According to DFT (LDA), a (101)-oriented surface of thallium monoselenide (TlSe) [I4/mcm, no. 140] (5.2 Å thick) (remark: doubtful: the cells may differ in a second way, such as a distortion that only some of them made, so their differences needn't come from the stated change) has a surface energy of 0.35 J/m^2.